r2SCAN meta-GGA predicts that an O atom (bonded to 2 In and 1 Ga; 3.82 Å from the defect) at interstitial H (charge -1; as H on metal; nearest metals In at 1.8 Å, In at 1.8 Å, Ga at 2.7 Å, Ga at 3.1 Å and In at 3.2 Å) in amorphous InGaZnO4 (remark: such values missed their lab check; a learned potential made the glass; usually not the lowest form at this charge) has a ¹⁷O NMR quadrupolar coupling parameter C_Q of 3.76 MHz and a η (EFG) of 0.19.